First-principles data

TiAl5 [C2/m] was studied in r2SCAN, where its density of states within about 0.2 eV of the Fermi level equals 0.630 states/eV per atom.

CuGaW2O6 [R3] (-0.8% biaxial strain in the (0001) plane) was studied in r2SCAN, where its density of states within about 0.2 eV of the Fermi level equals 0.505 states/eV per atom, its energy relative to the unstrained cell equals 1.332 meV/atom and its mean in-plane stress, positive in tension equals -2.668 GPa.